DFT results

Li2CuHgF6 (P21/c) / r2SCAN+U / magnetization M 0.00 μ_B/atom
InCo₅La₁₁ (C2/m, monoclinic) / DFT (r2SCAN) / magnetization M 0.01 μ_B/atom
Au₃Pd₁₂Nb (P4/mmm, tetragonal) / DFT (r2SCAN) / magnetization M 0.06 μ_B/atom
Ce₄NaS₅ (I4/m, tetragonal) / DFT (r2SCAN) / magnetization M 0.24 μ_B/atom
monoclinic MnZnLa₂O₆ / r2SCAN+U / magnetization M 0.00 μ_B/atom
Ce₃O₃S₂ (Pnma, orthorhombic) / DFT (r2SCAN) / magnetization M 0.25 μ_B/atom
Sn₃Sc₂Y₃ (P6₃/mcm, hexagonal) / DFT (r2SCAN) / magnetization M 0.09 μ_B/atom
ordered K₁.₅Li₀.₅PuS₃ (C2/m, monoclinic) / r2SCAN+rVV10 / magnetization M 0.67 μ_B/atom